Formula & Symmetry & System & Theory & Calculated energy gap [eV] \\
\hline
ordered SnSe$_{0.5}$Te$_{0.5}$ & R$\bar{3}$m & (11$\bar{2}$0) surface, 8.7 Å thick layer & HSEsol & 0.90 \\